First-principles data

Formula  Space group  System  Theory  Remark  Result
TiAl3N4  I4/mmm  -  TM  -  density of states within about 0.2 eV of the Fermi level 0.282 states/eV per atom
Zr$_3$Co$_4$Ge$_2$Si$_2$  Immm, orthorhombic  neutral antisite cobalt on the germanium sublattice, 33-atom supercell, referenced to the pure elements  MS-B86bl  doubtful: it includes the strain energy of another functional's geometry  defect formation energy 2.00 eV
Hf$_{10}$In$_3$Sb$_3$  P-62m, hexagonal  substitutional zinc impurity at the indium site, 1 of 6 replaced  optB88-vdW  doubtful: it includes the strain energy of another functional's geometry  substitution energy -0.22 eV
BaPtNiAl$_5$ (100) surface  Imm2, orthorhombic  slab thickness = 10.3 Å  HSE06 hybrid DFT  -  work function 3.73 eV
CdSiPAs  I2$_1$2$_1$2$_1$, orthorhombic  -  HSE06 hybrid DFT  -  volume 22.5 Å³ per atom
Ca$_2$Pt$_2$Pd$_2$P$_3$ (100) surface  I-4m2, tetragonal  slab thickness = 4.1 Å  DFT (PBEsol)  -  mean distance to the nearest neighbour 2.429 Å; distance between the film's outermost nuclei 3.286 Å; shortest distance between two atoms 2.250 Å
Cd$_3$Zn$_2$S$_4$Te  C2, monoclinic  substitutional indium impurity at the cadmium site (site 1 of 3), 1 of 9 replaced  BEEF-vdW  -  calculated widest gap near the Fermi level 0.342 eV; calculated gap between filled and empty levels 0.000 eV
In2Ga2Al3As7  Cm  Cd substituting for Al (site 3 of 3), 1 in 9  HSE06 hybrid DFT  doubtful: the run may have ended in a false, metastable or unconverged electronic or spin state  calculated widest gap near the Fermi level 0.919 eV